Computed values

Arsenic substituting for sulfur (As_S) (next to 3 Mo) in trigonal MoTaSSe3 (P3m1) (substitution level 1/6) was studied in rVV10, where its substitution energy E_sub equals 1.73 eV.